Computed values

With r²SCAN, we obtain for rhombohedral Pt2Zr2Mg3 (R-3m, No. 166) a field gradient Vzz (Zr) of 8.89 ×10²¹ V/m², a field gradient's asymmetry (Zr) of 0.00, a quadrupole coupling size (Zr) of 37.8 MHz and a highest NQR line (Zr) of 11.4 MHz.
With r²SCAN, we obtain for orthorhombic ZnRhNd (Pnma, No. 62) a states at the Fermi level per eV per atom of its element (Nd 5d) of 0.63, a states at the Fermi level per eV per atom of its element (Rh 4d) of 0.30 and a states at the Fermi level per eV per atom of its element (Zn 3d) of 0.008.